First-principles data

ScLiSi2O6 clinopyroxene in C2/c by HSE06 → computed energy gap 7.08 eV
Mn4SbAs3 in P-6m2 by r²SCAN → B0 63 GPa